Simulation summary

When monoclinic Ba3Cu4As4 in #12 is calculated with r2SCAN meta-GGA, the bulk elastic modulus is 49 GPa.

When MgSiF6 in R-3 is calculated with r²SCAN, quasi-harmonic to first order, the average linear CTE at 300 K (r2SCAN) is 24.7 ×10⁻⁶ K⁻¹, the average Grüneisen parameter at 300 K (r2SCAN) is 0.72, the constant-volume thermal pressure coefficient at 300 K from the r2SCAN functional is 1.94 MPa/K, the αa (300 K, r2SCAN) is 35.8 ×10⁻⁶ K⁻¹, the αb (300 K, r2SCAN) is 35.8 ×10⁻⁶ K⁻¹ and the αc (300 K, r²SCAN) is 2.4 ×10⁻⁶ K⁻¹.

When monoclinic KCu4MgV3O13 in #11 is calculated with r²SCAN+U, the frequency of the highest optical mode at q = 0 neglecting LO–TO splitting is 962 cm⁻¹, the relative contribution of the strongest band to the total infrared intensity is 10 %, the band strength A of the most intense infrared absorption is 1586 km/mol per formula unit, the ΣI_IR/V (all modes) is 61.17 km/mol per Å³ and the ν (strongest IR line) is 621 cm⁻¹.

When orthorhombic Si2Se in #63 is calculated with r²SCAN+rVV10, the mean atomic volume is 22.8 Å^3/atom.

When SrCu9Zn2 in I41/amd is calculated with DFT (PBEsol), the calculated band-gap energy is 0.00 eV.

We ran r2SCAN meta-GGA on a (3-1-21) slab of rhombohedral La3Cu2 in #148 and found that its surface energy is 0.84 J/m2.

When a (103) slab of tetragonal LaMn2Si2 in #139 is calculated with r2SCAN meta-GGA, the workfunction is 3.55 eV.

When kermesite (antimony oxysulfide) is calculated with Boltzmann equation in r²SCAN+rVV10, the fraction of the phonon thermal conductivity carried by interband tunneling at 300 K (r2SCAN BTE) is 11.00 %, the r2SCAN Boltzmann-transport lattice thermal conductivity anisotropy (highest/lowest direction) at 300 K is 4.80, the lowest directional κL at 300 K (r2SCAN, phonon BTE) is 0.90 W/mK, the average frequency-normalised phonon linewidth at 300 K (Boltzmann transport, r2SCAN) is 2.70 % and the BTE-calculated mean phonon thermal conductivity κph at 300 K using the r²SCAN functional is 2.12 W/mK.

We ran r²SCAN+U on trigonal Ag2CrO2 in #164 and found that its mass density is 7.61 g cm⁻³, its energy above the convex hull of competing phases is 21 meV per atom and its D(EF) is 0.31 per eV per atom.

We ran a calculation of effective masses (r²SCAN on HSE06's structure, without spin-orbit coupling) on CsNbOBr4 in C2 and found that its splitting between the spin-up and spin-down conduction band minima is 0.00 eV, its energy of the next band above the CBM at the same k-point, relative to the CBM is 1.16 eV, its smallest separation ΔE_min to the next band for near-edge hole states is 0.06 eV, its minimum eigenvalue of the hole effective-mass tensor is 3.19 m0, its largest principal effective mass of holes is 11.1 m0 and its absolute VBM offset between spin channels is 0.00 eV.

When triclinic Fe13Ge2 in #2 is calculated with r²SCAN, for the best-conducting or the mean polarisation (remark: above a zero of ε1 at 6.57 eV that is too damped to count), the ħω_p of the lowest plasmon (most conductive polarisation or polarisation average) is 16.90 eV.

We ran r²SCAN+rVV10 on trigonal Mg2TaN2 in #164 and found that its bulk elastic modulus is 145 GPa.

We ran the Boltzmann equation for a metal (r²SCAN, scaled by Ziman's formula, with PBEsol's spin-orbit correction) on ScZr2Te4 in C2/m and found that its ρph(77 K) from Ziman's formula (r2SCAN, with any SOC correction) is 67.70 μΩ-cm.

We ran r²SCAN with independent particles and HSE06's gap on orthorhombic Ta2O5 (tantalum pentoxide) in #59 and found that its constringence is 25.3, its spread of the absorption onset energy E_onset between polarisations is 0.15 eV, its IPA optical dielectric constant is 4.32, its theoretical maximum solar cell efficiency for a film 500 nm thick is 0.0 % and its linear absorption coefficient at a wavelength of 589 nm is 0.00 per μm. Experimentally, Ta2O5 (phase not stated) has an electronic permittivity of 4.8.

When trigonal AlSiP in #156 (temperature: 300) is calculated with r2SCAN meta-GGA, the r2SCAN-BTE phonon thermal conductivity at 300 K, maximised over all directions is 96.45 W/mK, the average LTC at 300 K excluding isotope scattering, from r2SCAN Boltzmann transport calculations is 93.44 W/mK, the four-phonon contribution to the total scattering rate of heat-carrying phonons at 300 K (BTE, r2SCAN) is 7.5 %, the MFP below which phonons contribute 50% of κ_lat at 300 K (r²SCAN, BTE) is 240.7 nm, the a-axis lattice thermal conductivity at 300 K (r2SCAN, phonon BTE) is 96.45 W/mK and the b-axis lattice thermal conductivity at 300 K from the Boltzmann transport equation with r2SCAN is 96.45 W/mK.

When rhombohedral CaTaN2 in #166 is calculated with r2SCAN meta-GGA, the minimum plasma energy over polarizations is 3.94 eV, the ratio of the two largest principal plasma energies (smaller/larger) is 1, the planar-surface αs is 50 %, the visible light transmittance of a film 10 nm thick is 57 %, the plasmonic quality factor −ε1/ε2 at 633 nm is 0.00 and the R at 633 nm is 24 %.

We ran r2SCAN meta-GGA on monoclinic Ba2Ag2Sn in #15 and found that its mean atomic volume is 30.9 Å^3/atom.

We ran r2SCAN meta-GGA on ilmenite-type zinc metagermanate and found that its calculated Kane energy parameter of the lowest vertical band-to-band transition is 0.00 eV.

We ran r2SCAN meta-GGA on tetragonal Zr4TiN5 in #87 and found that its r2SCAN pairing gap variation over the Fermi surface, with spin-orbit correction if any is 43 %, its clean-limit London penetration depth (r2SCAN, with any spin-orbit correction) is 37 nm, its ξ0 (clean limit, r2SCAN + any SOC correction) is 35 nm, its λ⟨ω²⟩ (r2SCAN, with any SOC correction) is 1161 meV², its Allen-Dynes logarithmic average frequency ωln (r2SCAN, any SOC correction included) is 24.2 meV and its depairing current density Jd of the defect-free crystal is 216 MA/cm².

We ran r2SCAN meta-GGA on a (102) slab of tetragonal Ag2AlBS4 in #82 and found that its surface energy is 0.48 J/m2.

When a (0001) slab of rhombohedral Sb3Se4 in #166 is calculated with r²SCAN+rVV10, the workfunction is 4.60 eV.

We ran r2SCAN meta-GGA on the (106) surface of BaMg2Sn2 in P4/nmm and found that its surface energy is 0.65 J/m2.

When monoclinic RhTh3Te2 in #12 is calculated with r²SCAN+rVV10, the mean atomic volume is 30.2 Å^3/atom.

We ran Boltzmann equation in the hybrid HSE06+D3 on orthorhombic ScInS3 in #36 and found that its max/min LTC anisotropy at 300 K (DFT-HSE06 + BTE) is 5.11, its wave-like tunneling fraction of κL at 300 K from the Boltzmann transport equation with HSE06 is 2.28 %, its mean relative phonon linewidth at 300 K (BTE, HSE06) is 1.65 %, its κL along the lowest-κ direction at 300 K (HSE06, BTE) is 1.70 W/mK and its directionally averaged HSE06 κL at 300 K is 5.54 W/mK.

We ran r2SCAN meta-GGA on tetragonal Sr2CaBN3 in #123 and found that its mass density is 3.85 g cm⁻³, its energy above the convex hull of competing phases is 18 meV per atom and its cohesive energy is 4.89 eV per atom.

When orthorhombic Pd8GaGe2 in #71 is calculated with r2SCAN meta-GGA, the mass density is 10.70 g cm⁻³, the energy above the convex hull of competing phases is 28 meV per atom, the cohesive energy is 4.41 eV per atom and the D(EF) is 0.29 per eV per atom.

When the (121) surface of Na3AlAs2 in Ibam is calculated with r2SCAN meta-GGA, the surface energy is 0.41 J/m2.

When orthorhombic AgPS in #62 is calculated with strained cells' stresses (r²SCAN+rVV10), the longitudinal modulus CL as entered in AMSET is 87 GPa.

We ran r2SCAN meta-GGA on monoclinic Ho5S7 in #12 and found that its G-modulus is 44 GPa and its modulus of elasticity is 112 GPa.

We ran r²SCAN+U on monoclinic Sc3GaTi2O10 in #4 and found that its formation energy is -3.38 eV per atom.

When ScAl2Ge2 in P-3m1 is calculated with r2SCAN meta-GGA, the G-modulus is 39 GPa and the modulus of elasticity is 100 GPa.

We ran r2SCAN meta-GGA on Cu7Ag in Fm-3m and found that its r2SCAN resistivity of a square wire of width 8 nm at 300 K, including any spin-orbit correction is 10.8 μΩ-cm, its r2SCAN Drude scattering time τ of electrons at 300 K, including any SOC correction is 29.5 fs, its ρph(77 K) from Ziman's formula (r2SCAN, with any SOC correction) is 0.34 μΩ-cm, its plasma energy ħω_p calculated with r2SCAN, including any SOC shift is 8.70 eV, its r2SCAN phonon-limited temperature coefficient of resistivity α at 300 K with any correction for spin-orbit coupling is 0.360 % per K and its resistivity anisotropy ρ_max/ρ_min (r2SCAN, with any spin-orbit correction) is 1.00.